DFT results

## carbon (C) (Fd-3m), nitrogen interstitial (N(i)), charge-neutral, 1 unpaired spin
HSE results
remark: from a small supercell, whose images affect the defect strongly
nearest-neighbor N–C distance: 1.26 Å
spring constant for stretching between nitrogen and the closest carbon atom: 69.5 eV/Å²
d(N–C) for the 2nd–3rd nearest C atoms: 1.38 Å
N–C stretching force constant for the 2nd to 3rd nearest C atoms: 32.7 eV/Å²

## zinc-blende silicon carbide, nitrogen interstitial (N(i)), charge-neutral, 1 unpaired spin
HSE results
remark: from a small supercell, whose images affect the defect strongly
nearest-neighbor N–C distance: 1.38 Å
spring constant for stretching between nitrogen and the closest carbon atom: 37.4 eV/Å²
N-Si bond length (2 nearest Si atoms): 1.69 Å
radial force constant k_r between N and each of its 2 nearest Si neighbours: 21.3 eV/Å²